DFT results

tetragonal Mg7Zn2As2Te6 (P-4m2) | r2SCAN+rVV10 | E_form -0.80 eV per atom
monoclinic GdMg11Si12O35N (Pm) | r²SCAN (remark: the magnetic order is undecided) | net magnetic moment μ 0.12 μB per atom
cubic Li2TaAl (F-43m) | r²SCAN | B0 72 GPa
trigonal LiPd2Al3 (P-3m1) | r²SCAN | B0 129 GPa
orthorhombic SrPt5Ge2 (Immm) | r²SCAN | net magnetic moment μ 0.00 μB per atom
tetragonal BaAgTeF (P4/nmm) | HSE | calculated energy gap 2.52 eV
monoclinic Li4Ca3Si2N6 (C2/m) | an estimate of Ce³⁺'s light (r2SCAN+U ΔSCF and a learned potential's force constants) | estimated Stokes shift of the Ce³⁺ emission 0.30 eV | est. emission FWHM per band (Ce³⁺ doublet, 300 K) 232 meV
Mg8Ni15PtO24 (Cmm2) | r2SCAN+U | E_form -1.76 eV per atom
tetragonal ordered AlSb0.5As0.5 (P-4m2) | r2SCAN+rVV10 | mass per unit volume 4.03 g/cm^3 | decomposition energy ΔEd (compound minus competing phases) 37 meV per atom | cohesive energy Ec 3.72 eV per atom
trigonal ScGa2Al (P-3m1) | r²SCAN | mass per unit volume 5.21 g/cm^3 | decomposition energy ΔEd (compound minus competing phases) 0 meV per atom | cohesive energy Ec 3.83 eV per atom | density of states at the Fermi energy 0.35 per eV per atom
monoclinic SrSnSiO5 (C2/c) | HSE | cell volume per atom 12.9 A^3/atom
MgPH (C2) | HSE (remark: or more) | maximum effective mass of holes over all directions with the HSE06 hybrid functional 50 m0